Simulation summary

Q: What does DFT-HSE06 give for HfRh2Cu [P4/mmm]?
A: The E$_{f}$ is -0.80 eV per atom.

Task: estimate the DFT (LDA) result for Ni$_{3}$IrCo$_{4}$ [No. 21].
Answer: net spin moment 1.05 μB/atom

Task: estimate the DFT-r2SCAN result for B$_{2}$AsN [No. 115] (P = 2 GPa).
Answer: computed energy gap 0.15 eV

Q: What does DFT-PBEsol give for indium nitride [No. 187]?
A: The electronic DOS in a window of about ±0.2 eV centered on the Fermi energy is 0.187 states/eV per atom and the average v$_{F}$ is 3.903 10⁵ m/s.

Q: What does GW (G0W0 from PBEsol) give for Zn$_{3}$Se$_{2}$Te [No. 25]?
A: The computed smallest direct gap is 1.883 eV.

Task: estimate the DFT-PBEsol result for LiIn$_{2}$NbO$_{6}$ [No. 146].
Answer: E$_{f}$ -2.05 eV per atom

Task: estimate the MACE-MPA-0+D3(BJ) (machine-learned potential) result for thortveitite-type scandium pyrogermanate (under biaxial strain of -1.5% in the (100) plane).
Answer: min. optical phonon freq. at Γ (imag. as negative) -51.93 cm-1

Q: What does DFT-r2SCAN give for La$_{7}$In [No. 225]?
A: The electronic DOS in a window of about ±0.2 eV centered on the Fermi energy is 1.343 states/eV per atom, the Hill shear modulus is 15.08 GPa, the VRH-averaged elastic modulus E is 38.59 GPa, the C11 is 38.33 GPa, the C12 is 24.55 GPa and the C44 is 25.30 GPa.

Task: estimate the EAM (force field) result for Ti$_{3}$MoCu$_{2}$ [No. 164].
Answer: C44 33.23 GPa, Hill-averaged Poisson ratio 0.332, polycrystalline P-wave velocity 5.117 km/s, transverse wave speed c$_{T}$ in a polycrystalline solid 2.567 km/s and Debye temperature from elastic wave velocities 342.6 K

Task: estimate the DFT (LDA) result for Mg$_{2}$Zn$_{3}$Se$_{4}$Te [No. 160] (-2.4% uniaxial strain parallel to [1$\bar{1}$00]).
Answer: computed smallest direct gap 0.258 eV

Q: What does HSE06+D3(BJ) give for InGaS$_{2}$Se [No. 36]?
A: The computed energy gap is 2.44 eV.

Task: estimate the BEEF-vdW result for Na5LiCl3Br3 [P1] (remark: doubtful).
Answer: directionally averaged hole effective mass (harmonic mean) 2.544 m0

Task: estimate the DFT-HSE06 result for Pt2Al3 [I4/mmm].
Answer: min. optical phonon freq. at Γ (imag. as negative) 80.39 cm-1

Task: estimate the DFT-HSE06 result for K2TeBr4I2 [I4/m] (-3% biaxial strain in the (001) plane).
Answer: computed smallest direct gap 2.709 eV

Q: What does DFT (LDA) give for In$_{2}$Ga$_{2}$NAs$_{3}$ [No. 160]?
A: The E$_{f}$ is -0.02 eV per atom.

Q: What does DFT-PBEsol give for Mg$_{2}$Zn$_{4}$S$_{3}$Te$_{3}$ [No. 156]?
A: The E$_{f}$ is -0.70 eV per atom.

Task: estimate the DFT-PBEsol result for PtSiS [No. 29] (P = 15 GPa) (remark: without LO-TO splitting).
Answer: maximum zone-center phonon frequency (no LO-TO splitting) 488 cm-1

Q: What does HISS+SOC give for In$_{5}$NP$_{3}$As [No. 44] (-3% uniaxial strain parallel to [100])?
A: The computed energy gap is 0.68 eV.

Q: What does r2SCAN-L give for MnRhPtSn [No. 216]?
A: The volume is 16.1 A^3/atom.

Task: estimate the r2SCAN+D4 result for In$_{2}$STe$_{2}$ [No. 9].
Answer: average electronic part of the relative permittivity 7.086 and n$_{avg}$ (long-wavelength limit, mean over directions) 2.662

Task: estimate the DFT (LDA) result for MgZnO$_{2}$ [No. 187].
Answer: volume 10.7 A^3/atom

Q: What does DFT-PBEsol give for Ga2SiTe [I-42d] (+2% uniaxial strain along [001]) (remark: doubtful)?
A: The average electronic part of the relative permittivity is 14.71 and the n$_{avg}$ (long-wavelength limit, mean over directions) is 3.835.

Task: estimate the RPA@r2SCAN result for TiCr5 [C2/m].
Answer: E$_{f}$ 0.00 eV per atom

Q: What does DFT-r2SCAN give for Sn2PbSi5 [P-42m] (-2.25% uniaxial strain along [001], other dimensions held) (remark: doubtful: the gap is so narrow that the bands may be crossed or inverted)?
A: The computed smallest direct gap is 0.049 eV.

Q: What does HSE06+D3 give for In$_{3}$AlS$_{6}$ [No. 8] (P = 6 GPa) (remark: without LO-TO splitting)?
A: The maximum zone-center phonon frequency (no LO-TO splitting) is 567 cm-1.

Task: estimate the DFT (LDA) result for KTlS3 [Cmc21] (+3.38% shear strain between [001] and [010]).
Answer: E$_{strain}$ 1.027 meV/atom and shear stress 0.405 GPa

Q: What does MS2 give for Nb$_{2}$MoIr [No. 225]?
A: The volume is 16.3 A^3/atom.

Q: What does DFT-PBEsol give for Ta$_{2}$WTiC$_{4}$ [No. 38]?
A: The compression modulus is 293 GPa.

Task: estimate the vdW-DF3-opt2 result for Zn$_{4}$OS$_{3}$ [No. 31].
Answer: volume 17.4 A^3/atom

Q: What does DFT-PBEsol give for CoCuIn$_{3}$ [No. 156] (under biaxial strain of +2% in the (11$\bar{2}$0) plane)?
A: The electronic DOS in a window of about ±0.2 eV centered on the Fermi energy is 0.387 states/eV per atom, the orientationally averaged unscreened plasma frequency is 4.223 eV, the directionally averaged resistivity–mean free path product is 16.59 10⁻¹⁶ Ω m², the E$_{strain}$ is 7.424 meV/atom and the average in-plane normal stress (+ tensile, − compressive) is 3.206 GPa.

Q: What does DFT-PBEsol give for cubic spinel cadmium indate (under biaxial strain of +1% in the (110) plane) (remark: without LO-TO splitting)?
A: The maximum zone-center phonon frequency (no LO-TO splitting) is 572 cm-1.

Task: estimate the HSE12s result for ZrIr$_{2}$Zn [No. 123] (under biaxial strain of -1.5% in the (110) plane).
Answer: electronic DOS in a window of about ±0.2 eV centered on the Fermi energy 0.134 states/eV per atom, E$_{strain}$ 9.299 meV/atom and average in-plane normal stress (+ tensile, − compressive) -6.626 GPa